Simulation summary

r2SCAN+rVV10 predicts that a surface O atom (bonded to H and Si, and to Ge of the adsorbate; donating an H bond to O; 0.3 Å below the adsorbate-free surface's top heavy atom) beside intact adsorbed GeH2 on α-cristobalite SiO₂(101) surface with 4.9 single silanol groups per nm² (0.61 nm⁻² coverage) (remark: at best metastable, as a reacted form is lower) has a bond length O-H of 0.97 Å, a bond length O-Si of 1.67 Å, a bond length O-Ge (to the adsorbate) of 2.15 Å and a hydrogen-bond length from H to its acceptor (donated to O) of 2.22 Å.